First-principles data

compound, system, functional, remark, result
gas-phase dissociative ionization e⁻ + ZnMe(StBu) → Zn(StBu) + CH3⁺ + 2 e⁻, -, PBE0-D3(BJ)//ωB97X-D3(BJ), not checked against measurements, 0 K thermochemical threshold energy 12.99 eV
the reaction SiCl2I2* → SiCl2I* + I* on Co/Si-terminated CoSi(100), -, harmonic transition-state theory on rev-vdW-DF2, "this method missed its lab check on barriers; an adsorbed state has a lower form, perhaps behind a barrier", log10 of the rate constant of the forward reaction in s⁻¹ at 200 °C 11.6; log10 of the rate constant of the forward reaction in s⁻¹ at 300 °C 11.8; log10 of the rate constant of the forward reaction in s⁻¹ at 400 °C 12.0
amorphous indium zinc oxide with an atomic In:Zn ratio of 1:2, "O atom (bonded to 3 Zn; 3.64 Å from the defect) at an O vacancy (charge 0; the missing O was bonded to 2 In and 2 Zn; nearest metals In at 1.5 Å, Zn at 1.9 Å, In at 2.6 Å, Zn at 3.0 Å and Zn at 3.0 Å)", r2SCAN, not checked against measurements; a learned potential made the glass; with the core hole its sign may differ, initial-state O 1s core-level binding energy shift relative to the O average in the defect-free film -0.70 eV; initial-state O 1s core-level binding energy shift relative to the same atom in the defect-free structure -0.11 eV
"aqueous conversion of [Co(NH3)(OH)(H2O)4]⁺ (octahedral, quartet) to [Co(NH3)(OH)(H2O)2]⁺ (tetrahedral, quartet)", balanced with H2O(l), LC-ωPBE-D3(BJ)/SMD//B3LYP-D4 with no outer waters, not checked against measurements; a structure keeps a stray imaginary mode, ΔG°(25 °C) -9.0 kJ mol⁻¹